Calculations on a Zn atom (bonded to 4 O; 2.42 Å from the defect) (the higher in coupling of 2 such) at an O vacancy holding two H (charge +2; as one H on metal and a hydroxyl; the missing O was bonded to 2 Ga and 1 Zn; nearest metals Ga at 1.8 Å, Zn at 1.9 Å, Ga at 2.4 Å, In at 2.8 Å and Zn at 3.6 Å) in amorphous InGaZnO$_4$ quenched at 270 K/ps with HSE06 on r2SCAN geometries (remark: such values missed their lab check; a learned potential made the glass; includes a lasting rearrangement of the glass) yield a quadrupole coupling C_Q of ⁶⁷Zn of 29.0 MHz.